[r²SCAN] La4InCl5 (P-1): lattice constant a = 4.078 Å, unit cell dimension b = 9.048 Å, c lattice constant = 9.393 Å
[PBEsol] ZrPd3Ge3Si (Pm): density of electronic states g(E) within roughly 0.4 eV on either side of the Fermi level = 0.459 states/eV per atom
[HSE06] stannite Cu2HgSnSe4 (I-42m), rhenium-on-tin substitution, site fraction 1/4: substitution energy = 2.38 eV
[HSE06+D3] Bi2S2Se (R-3m, No. 166): lattice constant a = 4.054 Å, c lattice constant = 28.85 Å, density ρ = 6.806 g/cm³, mean distance to the closest neighbouring atom = 2.787 Å, average layer spacing d_avg = 9.618 Å
[LDA] W2MoSe2Te4 (P-6m2, No. 187), W_i^{0} center, supercell size: 36 atoms (remark: doubtful): net μ_spin per cell = 0.450 Bohr magnetons, largest atomic spin magnetic moment = 0.094 Bohr magnetons
[PBEsol] BaMgS2O8 (R-3, No. 148), V_Ba^{0} center, supercell size: 48 atoms: net μ_spin per cell = 2 Bohr magnetons, largest atomic spin magnetic moment = 0.099 Bohr magnetons
[LDA (VWN)] Rb2ReCl6 (Fm-3m, No. 225), (111) face, thickness t = 23.0 Å (remark: not the ground state; doubtful: it includes the strain energy of another functional's geometry): surface energy σ = 0.11 J m⁻²
[r2SCAN+rVV10] Cu3Si (C2/m, No. 12), V_Cu^{0} center (site 2 of 3), supercell size: 32 atoms: density of electronic states g(E) within roughly 0.4 eV on either side of the Fermi level = 0.298 states/eV per atom